PBEsol+DMFT run on Ca3RhFeO6 (R-3c), neutral Fe-on-Rh antisite, 44-atom cell finished: maximum PM-phase persistent d-shell moment = 4.737 μB, maximum short-time (τ = 0) d-shell moment = 4.762 μB
PBEsol+DMFT run on Ni2PTe2 (P6_3/mmc), Al_Ni center, 1 of 12 replaced finished: maximum PM-phase persistent d-shell moment = 0.073 μB, maximum short-time (τ = 0) d-shell moment = 1.019 μB
PBEsol+DMFT run on TiNbCo5Al (P4/mmm) finished: maximum PM-phase persistent d-shell moment = 0.437 μB, maximum short-time (τ = 0) d-shell moment = 1.736 μB
PBEsol+DMFT run on Co4AgSe8 (F-43m) finished: maximum PM-phase persistent d-shell moment = 0.100 μB, maximum short-time (τ = 0) d-shell moment = 1.360 μB, quasiparticle mass renormalisation = 1.157
PBEsol+DMFT run on CoNi6Sb (P4/mmm) finished: maximum PM-phase persistent d-shell moment = 1.529 μB, maximum short-time (τ = 0) d-shell moment = 1.842 μB
PBEsol+DMFT run on MnGe4Se5, (100) film, about 9 Å thick finished: maximum PM-phase persistent d-shell moment = 4.789 μB, maximum short-time (τ = 0) d-shell moment = 4.812 μB
PBEsol+DMFT run on CrCo (Pmma), (001) facet, t_film = 17.2 Å finished: maximum PM-phase persistent d-shell moment = 1.465 μB, maximum short-time (τ = 0) d-shell moment = 2.591 μB, quasiparticle mass renormalisation = 1.703
PBEsol+DMFT run on rinneite (K3NaFeCl6) finished: maximum PM-phase persistent d-shell moment = 3.875 μB, maximum short-time (τ = 0) d-shell moment = 3.892 μB